Simulation summary

Compound	Symmetry	Method	Result
trigonal Co$_{3}$MnO$_{8}$	P$\bar{3}$m1	r2SCAN	crystallographic density D$_{x}$ 5.68 g/cc; E$_{coh}$ per atom 4.57 eV/atom; electronic density of states at the Fermi level N(E$_{F}$) 0.519 per eV per atom
rhombohedral Nb$_{2}$CN	R$\bar{3}$m	r2SCAN	crystallographic density D$_{x}$ 8.02 g/cc; formation energy with respect to competing phases 83 meV atom⁻¹; E$_{coh}$ per atom 7.22 eV/atom; electronic density of states at the Fermi level N(E$_{F}$) 0.46 per eV per atom
YGa4N5	Cmc21	r2SCAN	crystallographic density D$_{x}$ 5.83 g/cc; formation energy with respect to competing phases 90 meV atom⁻¹; E$_{coh}$ per atom 4.77 eV/atom
rhombohedral Sb$_{2}$Po$_{2}$S	R$\bar{3}$m	r2SCAN+rVV10	crystallographic density D$_{x}$ 7.41 g/cc; formation energy with respect to competing phases 8 meV atom⁻¹; E$_{coh}$ per atom 2.83 eV/atom; electronic density of states at the Fermi level N(E$_{F}$) 0.00 per eV per atom
monoclinic KFe$_{2}$Ti$_{4}$O$_{11}$(OH)	C2/m	r2SCAN+U	crystallographic density D$_{x}$ 3.85 g/cc; formation energy with respect to competing phases 26 meV atom⁻¹
Mg3MnScN4	P21/m	r2SCAN	crystallographic density D$_{x}$ 3.55 g/cc; formation energy with respect to competing phases 84 meV atom⁻¹; E$_{coh}$ per atom 4.58 eV/atom; electronic density of states at the Fermi level N(E$_{F}$) 0.07 per eV per atom
YAu3P2	Cm	r2SCAN+rVV10	crystallographic density D$_{x}$ 9.75 g/cc; formation energy with respect to competing phases 86 meV atom⁻¹; E$_{coh}$ per atom 4.39 eV/atom; electronic density of states at the Fermi level N(E$_{F}$) 0.24 per eV per atom
Cu4O	C2/c	r2SCAN	crystallographic density D$_{x}$ 8.04 g/cc; E$_{coh}$ per atom 3.92 eV/atom; electronic density of states at the Fermi level N(E$_{F}$) 0.30 per eV per atom